Simulation summary

neutral Re atom interacting with a neutral Os atom in vacuum, lowest-energy state found, with respect to the isolated atoms / scalar-relativistic r²SCAN (remark: not checked against measurements) / two-body interaction energy at 1 Å separation: 283.8 eV
neutral Os atom interacting with a neutral Hg atom in vacuum, lowest-energy state found, with respect to the isolated atoms / scalar-relativistic r²SCAN (remark: not checked against measurements; lacks spin-orbit coupling, which matters here) / two-body interaction energy at 1.2 Å separation: 138.0 eV / two-body interaction energy at 1.3 Å separation: 90.01 eV / two-body interaction energy at 1.4 Å separation: 59.19 eV / two-body interaction energy at 1.5 Å separation: 39.17 eV / two-body interaction energy at 1.6 Å separation: 26.09 eV / two-body interaction energy at 1.8 Å separation: 11.05 eV
neutral La atom interacting with a neutral Pb atom in vacuum, lowest-energy state found, with respect to the isolated atoms / scalar-relativistic CCSD(T) (remark: not checked against measurements; lacks spin-orbit coupling, which matters here) / two-body interaction energy at 1.2 Å separation: 169.2 eV / two-body interaction energy at 1.3 Å separation: 115.8 eV / two-body interaction energy at 1.4 Å separation: 80.28 eV / two-body interaction energy at 1.5 Å separation: 55.96 eV / two-body interaction energy at 1.6 Å separation: 38.97 eV / two-body interaction energy at 1.8 Å separation: 18.13 eV